| formula | case | functional | remark | barrier height measured from the adsorbed state [eV] | E$_{TS}$ − E(separated reactants) [eV] |
|---|---|---|---|---|---|
| amorphous TiO2 with 4.1 OH per nm² | reaction O-H* + MoCp2H2 → O-MoH2(C5H5)* + CpH (MoCp2H2 = bis(cyclopentadienyl)dihydridomolybdenum), 1.46 nm² cell | optB88-vdW//r2SCAN+rVV10 | r2SCAN+rVV10 missed its lab check on barriers; a lower path may exist; one patch of a glass that a learned potential made | 1.30 | -0.20 |